Simulation summary

Sn2PtSe6 in P-31m, trigonal, (0001) plane strained biaxially by -0.75% by r²SCAN+rVV10 (remark: without LO-TO splitting) -> highest Γ-point phonon frequency 241 cm⁻¹